DFT results

Within HSE, Co1 Ir1 Pt4 (C2/m) (remark: doubtful) is found to have an energy of mixing ΔE<sub>mix</sub> (reference states: IrPt<sub>2</sub> and CoPt<sub>2</sub>, both in space group Immm) of -62.42 meV atom⁻¹.